PtAs2 [Pa-3] by r2SCAN meta-GGA => energy required to separate the solid into free neutral atoms 4.40 eV per atom
linnaeite (Co3S4) by r2SCAN meta-GGA => energy required to separate the solid into free neutral atoms 4.25 eV per atom
nantokite (CuCl) by r2SCAN meta-GGA => energy required to separate the solid into free neutral atoms 3.15 eV per atom; vs experimental value: cohesive energy 142.7 kcal/mol
CeMoO4Cl [Pc] by r2SCAN+rVV10 => energy required to separate the solid into free neutral atoms 6.06 eV per atom
RuGa2 [Fddd] by r2SCAN meta-GGA => energy required to separate the solid into free neutral atoms 4.42 eV per atom
orthorhombic Ni4B3 by r2SCAN meta-GGA => energy required to separate the solid into free neutral atoms 5.57 eV per atom
Na2Ti2As2O [I4/mmm] by r2SCAN+rVV10 => energy required to separate the solid into free neutral atoms 4.46 eV per atom
Pd2HfGa [Fm-3m] by r2SCAN+rVV10 => energy required to separate the solid into free neutral atoms 5.41 eV per atom